Calculated properties

Crystal	Case	Theory	r_Sc–C (bond cleaved in the reaction) [Å]	MBO of the Sc–C bond that breaks in the reaction	r_Al–Cl (bond cleaved in the reaction) [Å]	MBO of the Al–Cl bond that breaks in the reaction	d(Sc–Cl) for the bond formed by the reaction [Å]	MBO(Sc–Cl) for the bond formed during the reaction
the reactant complex of the gas-phase ligand exchange Sc(Me-amd)Cp2 + AlCl3 → Sc(Me-amd)CpCl + AlCpCl2	singlet; Me-amd: N,N'-dimethylacetamidinate	ωB97X-D3(BJ)	2.46	1.98	2.20	0.77	2.61	0.53